Computed values

Q: What does HSE06 give for CsBr2F7 (P21/c)?
A: The computed Eg is 4.57 eV.

Q: What does HSE06 give for Cs2PdF6 (Fm-3m)?
A: The computed Eg is 4.57 eV.

Q: What does HSE06 give for C10H8N4O14SYb2 (C2/c)?
A: The computed Eg is 3.91 eV.

Task: estimate the HSE06 result for KLiMgBr4 (P21/m).
Answer: computed Eg 5.19 eV